With DD-PBE0 on HSE06 geometries, we obtain for substitutional F on the O site neighboring substitutional Mg on the In site in c-indium oxide (charge +1, spin 1/2, on the In site with 6 O at a mean 2.18 Å, about C1 symmetry, nucleus: In with 6 O at 2.12 to 2.29 Å, 2.29 Å from the atom with the most spin) a C_Q(¹¹⁵In) of 178 MHz and an integrated spin magnetization in the atom's Voronoi volume of -0.005 electrons. With DD-PBE0 on HSE06 geometries, we obtain for substitutional N on the O site in InGaZnO4 (IGZO) (P2/m) (Ga and Zn ordered in rows, charge +1, spin 1, on the O site with 2 Ga and 2 Zn at a mean 1.99 Å, about Cs symmetry, nucleus: In with 6 O at 2.15 to 2.25 Å, 3.12 Å from the atom with the most spin) (remark: this charge is never the stable one) a C_Q(¹¹⁵In) of 194 MHz and an integrated spin magnetization in the atom's Voronoi volume of -0.003 electrons.